Computed values

Within GGA-PBEsol, Ba3SrZr2Sn2O12 [I4mm] is found to have a cell volume per atom of 14.2 Å^3/atom.
Ni incorporated on the Ge sublattice (Ni_Ge) in Ti4Si3Ge [Fmmm, orthorhombic] (1 in 4) was studied in vdW-DF-cx, where its density of states within about 0.4 eV of the Fermi energy equals 0.629 states/eV per atom.